cubic BaSnO3(100) with a cubic Cu3NbSe4(100) overlayer by r2SCAN+rVV10 with HSE06 band edges → valence offset (film less substrate) 1.09 eV, conduction offset (film less substrate) 0.657 eV
1L-In2Se3-oct/1L-WTe2 by r2SCAN+rVV10 with HSE06 band edges (remark: unreliable, as it has next to no gap; this method failed a lab check: barrier for holes) → hole barrier from the lower sheet into the upper 1.42 eV
orthorhombic Ba3P4(010) with a tetragonal Ba4As2O(101) overlayer by r2SCAN+rVV10 with HSE06 band edges → valence offset (film less substrate) 0.726 eV, conduction offset (film less substrate) 0.788 eV
hexagonal MoP(10-10) deposited on tetragonal ZnGa2S4(100) by r2SCAN+rVV10 → shortest distance across 2.07 Å, interface dipole -0.368 eV
tetragonal Zr9S2(110) deposited on face-centered cubic Al(110) by r2SCAN+rVV10 → work of separation 3.52 J/m², shortest distance across 2.68 Å, contact potential -0.656 eV
R-3c Zr3O(11-23) on F-43m GaSb(100) by r2SCAN+rVV10 → shortest distance across 2.77 Å, interface dipole -0.264 eV
P63/mmc Zr(0001) on P4/nmm AgLaOS(001) by r2SCAN+rVV10 (remark: this method failed a lab check: work of separation) → work of separation 2.52 J/m²
face-centered cubic Pd(100) deposited on α-CaF2(111) by r2SCAN+rVV10 → shortest distance across 2.35 Å, interface dipole 0.825 eV
BaF2(110)/Ag(111) interface by r2SCAN+rVV10 with HSE06 band edges → electron barrier 4.20 eV
monolayer InSe on VSe2 by r2SCAN+rVV10 → unrelaxed work of separation 0.249 J/m², spacing 3.42 Å, work function of the contact 5.23 eV, change of vacuum level on adding the sheet -0.100 eV
interface of AlxGa1−xP (x = 0.25) with Al0.6875Ga0.3125As0.4375P0.5625 (substrate: GaAs0.5P0.5(001)) by HSE06+SOC → electron barrier from the first layer into the second -0.0296 eV, hole barrier from the first layer into the second 0.0696 eV, calculated first layer's gap 2.01 eV, calculated second layer's gap 2.05 eV
Ti2AlC/Si(111) Schottky contact by r2SCAN with HSE06 band edges (remark: this method failed a lab check: a barrier's change between two nitrides or other such compounds on Si or Ge) → electron barrier 0.211 eV, hole barrier 0.908 eV
NaCl-type NaI(110) deposited on TiO2(110) [P4_2/mnm], coincidence cell 2 by r2SCAN+rVV10 → work of separation 0.694 J/m², shortest distance across 2.20 Å, interface dipole -0.730 eV
3C-Ag(111) deposited on NaCl-type TbN(100) by r2SCAN+rVV10 (remark: this method failed a lab check: work of separation) → work of separation 1.22 J/m²
P-6m2 LiPd(10-10) on R-3m NaHF2(01-12) by r2SCAN+rVV10 → shortest distance across 1.84 Å, interface dipole 1.03 eV
C2/m NbSb2(10-1) on P63/mmc MoS2(0001) by r2SCAN+rVV10 with HSE06 band edges (remark: this method failed a lab check: a barrier's change between two metals on one substrate) → electron barrier 0.770 eV, hole barrier 0.676 eV